one Ru atom on free-standing monolayer 1T-PtS2 with one S vacancy in the upper face, where it lands from above by r2SCAN+rVV10 (remark: this method missed its lab check) -> Δz from the sheet mid-plane (positive upward) 1.40 Å
NiCp2 adsorbed on Si-terminated NiSi2(111) by detailed balance with unit sticking on r2SCAN+rVV10//rev-vdW-DF2 (remark: the same calculation in rev-vdW-DF2 missed its lab check on binding energies) -> log10(k_des/s⁻¹) at 200 °C 8.5, log10(k_des/s⁻¹) at 300 °C 10.2, log10(k_des/s⁻¹) at 400 °C 11.4
O vacancy in amorphous In–Ga–O with a cation ratio In:Ga of 3:1, 180-atom model no. 6 by HSE06 + transition-state theory with r2SCAN prefactors (remark: a learned potential made the glass; not checked against measurements; corrected for the glass's own relaxation) -> log10 of the defect diffusion coefficient in cm²/s for charge state +2 at 100 °C -18.1, log10 of the defect diffusion coefficient in cm²/s for charge state +2 at 200 °C -14.4, log10 of the defect diffusion coefficient in cm²/s for charge state +2 at 300 °C -12.0, log10 of the defect diffusion coefficient in cm²/s for charge state +2 at 400 °C -10.4
an isolated pair of neutral F and Cs atoms, lowest electronic state found, spin-unrestricted by scalar-relativistic r2SCAN -> total spin squared ⟨S²⟩ at an interatomic distance of 0.5 Å 2.02, total spin squared ⟨S²⟩ at an interatomic distance of 0.6 Å 0.00, total spin squared ⟨S²⟩ at an interatomic distance of 0.7 Å 0.00, total spin squared ⟨S²⟩ at an interatomic distance of 0.8 Å 0.00, total spin squared ⟨S²⟩ at an interatomic distance of 0.9 Å 0.00, total spin squared ⟨S²⟩ at an interatomic distance of 1 Å 0.00
pristine Co(0001), ordered monolayer of the phosphonic acid C8H19O3P (R-PO(OH)2 → RPO3* + H2, R = octyl), 3.17 × 10¹⁴ molecules/cm², 1 per cell by BEEF-vdW on rev-vdW-DF2 geometries (remark: not checked against measurements) -> SAM formation energy per molecule vs the unfunctionalized surface and gas-phase precursor (negative if exothermic) -1.27 eV, work function Φ of the uncoated substrate 5.14 eV
isolated Ar⁰–V⁰ atom pair, spin-polarized (unrestricted), lowest state found by scalar-relativistic r2SCAN -> total spin squared ⟨S²⟩ at an interatomic distance of 1.8 Å 8.75, total spin squared ⟨S²⟩ at an interatomic distance of 2 Å 8.75, total spin squared ⟨S²⟩ at an interatomic distance of 2.2 Å 8.75, total spin squared ⟨S²⟩ at an interatomic distance of 2.4 Å 8.75, total spin squared ⟨S²⟩ at an interatomic distance of 2.6 Å 8.75, total spin squared ⟨S²⟩ at an interatomic distance of 2.8 Å 8.75
reaction Mo((CH3)3CN)2(N(CH3)2)2* → Mo((CH3)3CN)(N(CH3)2)2* + (CH3)3CN* on Mo(110) precovered with 1.1 (CH3)3CN per nm², slab area 1.75 × 10⁻¹⁴ cm² per cell by rev-vdW-DF2 (remark: this method missed its lab check on clean surfaces' barriers; only an estimate, as no saddle converged) -> transition-state level on the energy profile, with the gas-phase reactant as zero -3.66 eV, transition-state energy relative to that on the clean surface, both referenced to the gas phase 0.56 eV
amorphous SiO2 with 4.1 OH per nm², reaction O-H* + WF6 → O-WF5* + HF (first ligand exchange), 1.45 nm² cell by transition-state theory on HSE06-D3(BJ)//r2SCAN+rVV10 with a ωB97M-V cluster correction (remark: r2SCAN+rVV10 missed its lab check on barriers; one patch of a glass that a learned potential made; the products lie above the transition state) -> log10(r/s⁻¹) per free site from the gas at 1 Torr and 100 °C 0.0, log10(r/s⁻¹) per free site from the gas at 1 Torr and 200 °C 0.2, log10(r/s⁻¹) per free site from the gas at 1 Torr and 300 °C 0.4, log10(r/s⁻¹) per free site from the gas at 1 Torr and 400 °C 0.5, log10 of the first-order rate constant in s⁻¹ for barrier crossing from the adsorbed state at 100 °C 2.9, log10 of the first-order rate constant in s⁻¹ for barrier crossing from the adsorbed state at 200 °C 4.7
an interstitial H2 molecule in amorphous In-Zn oxide (In:Zn = 1:3), mean over sites beside voids by HSE06 (remark: a learned potential made the glass; not checked against measurements) -> lowest reaction barrier for forming a metal–hydrogen bond and a hydroxyl from H₂ in a single step at charge 0 0.37 eV, lowest single-hop migration barrier of H₂ in charge state 0 0.88 eV
zincblende Si₀.₅Ge₀.₅, Ge-site P complexed with a H interstitial defect (P_Ge–Hᵢ), an ordered alloy, charge 0, atom: Si with 1 P at 2.31 Å and 3 Ge at 2.40 to 2.42 Å, 2.3 Å from the defect by HSE06 ΔSCF on r2SCAN geometries (remark: such values missed their lab check; one k-point can split like atoms by about 0.3 eV; the frozen core may make Si's shifts 10 to 20% too large) -> Si 2p binding energy shift with respect to the pristine bulk 0.40 eV
the gas-phase reaction Si(NMe2)3(OMe) → Si(NMe2)2(OMe) + NMe2 by a collision-limit estimate on CCSD(T)//PBE0-D3(BJ) (remark: not checked against measurements) -> upper bound on log10(k∞/s⁻¹) at 200 °C -25.9, upper bound on log10(k∞/s⁻¹) at 300 °C -17.8, upper bound on log10(k∞/s⁻¹) at 400 °C -12.2
a-GaZnO (Ga:Zn = 1:2), O atom (neighbours Ga at 1.82 Å (which has 3 O), Zn at 1.92 Å (4 O), Zn at 2.04 Å (5 O); 2.93 Å from the defect) at an O vacancy (charge +1; the missing O was bonded to 2 Ga and 2 Zn; nearest metals Zn at 1.7 Å, Ga at 1.8 Å, Ga at 2.2 Å, Zn at 2.9 Å and Ga at 3.6 Å) by r2SCAN (remark: a learned potential made the glass; this form is never the stable one in HSE06) -> l = 0 component of the spin population in the atom's PAW augmentation sphere 0.004 electrons, p spin population ρ_p inside the atom's PAW sphere 0.068 electrons
NiAl (Pm-3m), F trapped at a vacancy of Ni, F next to 2 Al by RPBE on rescaled r2SCAN geometries (remark: not checked against measurements) -> binding energy of interstitial fluorine to the vacancy excluding ZPE (positive for attraction) 1.94 eV, energy released when the vacancy captures an interstitial F atom (positive if exothermic, with r²SCAN zero-point correction) 1.96 eV
the reaction CH3CH2CHC* → CH3CHCHC* + H* on Ir(211) by harmonic transition-state theory on r2SCAN+rVV10//rev-vdW-DF2 (remark: the same calculation in rev-vdW-DF2 missed its lab check on barriers) -> log10 k_fwd (s⁻¹) at 200 °C 8.5, log10 k_fwd (s⁻¹) at 300 °C 9.3, log10 k_fwd (s⁻¹) at 400 °C 9.8, log₁₀(k_−1/s⁻¹), reverse step, per site with θ = 1 for each reacting adsorbate, T = 300 °C 2.2
decomposition of adsorbed RuO(C₆H₆) to adsorbed RuO and adsorbed C₆H₆ on the Ru(101̄5) surface by optB88-vdW//rev-vdW-DF2 (remark: this method puts whole depositions too far uphill; a bond is so stretched that an adsorbate may be little more than its pieces) -> reaction energy at infinite separation of the adsorbed species -0.38 eV
interstitial F in amorphous In-Ga-Zn oxide (In:Ga:Zn = 5:1:6), at a site where it rests at charge -1 as a fluoride ion, with F bonded to Zn at 2.20 Å, In at 2.21 Å, In at 2.26 Å, Fermi level at the conduction band minimum, against ½F2 by HSE06 (relaxed in HSE06) (remark: a learned potential made the glass; not checked against measurements; one site in one model; includes a lasting rearrangement of the glass) -> formation energy in charge state -1 -2.86 eV